{"compound": "Cd4Se5Sn", "space_group": "I4/mmm, No. 139", "method": "PBEsol", "c33 [GPa]": 128.3, "c44 [GPa]": 24.96, "isotropic Poisson ratio (VRH)": 0.309, "polycrystalline longitudinal elastic wave velocity vl [km/s]": 3.913, "polycrystalline transverse sound velocity [km/s]": 2.056, "ΘD (elastic) [K]": 240.7}
{"compound": "Ba5P4", "space_group": "Cmce, No. 64", "system": "(001) surface, slab thickness = 12.5 Å", "method": "HSE06", "γ_surf [J/m^2]": 0.40}
{"compound": "AsCaIr4LaP3", "space_group": "Imm2, No. 44", "method": "r2SCAN", "heat of formation [eV per atom]": -0.91}
{"compound": "La2PtSe", "space_group": "P63/mmc, No. 194", "system": "neutral V_Se center, 32-atom host supercell, chemical potentials taken from the elemental phases", "method": "PBEsol", "formation enthalpy [eV]": 4.17}
{"compound": "Cd4HgZnTe6", "space_group": "Cm", "system": "neutral Zn-on-Te antisite (site 5 of 6), 36-atom cell", "method": "HSEsol", "remark": "doubtful: the step to a band edge, which was taken from another method's bands, may not hold here", "computed width of the largest electronic gap close to EF [eV]": 0.961, "computed gap between the highest occupied and lowest unoccupied levels [eV]": 0.961}
{"compound": "AsLaORh", "space_group": "P4/nmm, No. 129", "system": "Pb_As center, 1 out of 8", "method": "SevenNet-0 (machine-learned potential)", "substitutional energy [eV]": 1.74}
{"compound": "Ga2LaNi4Y", "space_group": "P-6m2, No. 187", "system": "neutral La_Ni center (next to 3 Ga, 1 La, 3 Ni and 3 Y), 32-atom host supercell, chemical potentials taken from the elemental phases", "method": "r2SCAN", "formation enthalpy [eV]": 2.26}
{"compound": "Ir2Ni", "space_group": "Immm, No. 71", "system": "(110) surface, slab thickness = 13.0 Å", "method": "HSE06", "work function Φ [eV]": 5.37}
{"compound": "GaIn6Sb7", "space_group": "P1, No. 1", "method": "HSE06", "computed width of the largest electronic gap close to EF [eV]": 0.281, "computed gap between the highest occupied and lowest unoccupied levels [eV]": 0.281}
{"compound": "Cs2H6NaSc", "system": "(110)-oriented film, thickness ≈ 9 Å", "method": "mBEEF", "E_vac − E_VBM [eV]": 5.34}
{"compound": "MnNb5Ni2Ta4", "space_group": "C2/m, No. 12", "method": "PET-OMat-S (machine-learned potential)", "heat of formation [eV per atom]": 0.05}
{"compound": "HfNi4Al3", "space_group": "P4/mmm", "system": "neutral Al-on-Hf antisite, 32-atom cell", "method": "r2SCAN+SOC", "DOS near EF (about ±0.4 eV) [states/eV per atom]": 0.482}